First-principles data

According to LAK on r2SCAN geometries, an H atom (neighbours Zn at 1.63 Å (which has 3 O), Ga at 1.73 Å (3 O); nearest O at 2.47 and 2.71 Å; H at 2.26 Å) at an O vacancy holding two H (charge 0; as two H on metals; the missing O was bonded to 2 Ga and 1 Zn; nearest metals Ga at 1.7 Å, Ga at 1.9 Å, Zn at 2.0 Å, Zn at 3.8 Å and In at 3.9 Å) in amorphous InGaZnO4 (a-InGaZnO4) (remark: such values missed their lab check, which had only other elements; a learned potential made the glass) has a C_Q(²H) of 0.080 MHz and a η_Q of 0.22.